compound; symmetry; system; functional; surface energy [J/m²]
RbCo3Ru4O12; Im-3; (411) surface; r2SCAN; 1.36
Mn3PdP4; P21/m; (011) surface; r2SCAN; 1.08